Q: What does GGA-PBEsol give for the band of the O-H stretch of hydrogen-bonded OH bonded to Si (mixed with the O-H stretch of weakly hydrogen-bonded OH bonded to Hf and Si; one mode per cell) at the reacting site after the step O-HfCl3* + Me2NNH2 → O-HfCl2(NHNMe2)* + HCl (earlier: HfCl4 binds at O-H and loses Cl as HCl) on low-cristobalite SiO2(101) (single-silanol coverage: 4.9 nm⁻²) (1.6 nm² cell) (remark: such values missed their lab check in r2SCAN+rVV10; the product may have lower forms)?
A: The harmonic frequency is 3412 cm⁻¹.

Q: What does RPBE on rescaled r²SCAN geometries give for (10-10) cleavage through a layer of interstitial C in hexagonal TaN [P-6m2] (WC-type structure, 2.95 C per nm² or 1 per 4 primitive cells of the plane, neutral cell, cut between atomic planes 1.70 Å apart, with N outermost on one side and Ta on the other) (remark: not checked against measurements; may be of another magnetic state)?
A: The W_sep(with C) − W_sep(pure) per C atom for rigid cleavage is -2.79 eV, the peak cohesive stress in unrelaxed cleavage, approximated by the stress at r2SCAN's peak-stress opening is 52.0 GPa and the peak traction change Δσ_max/σ_max,0 relative to the pure crystal (estimated at the r²SCAN peak opening) is -6.0 %.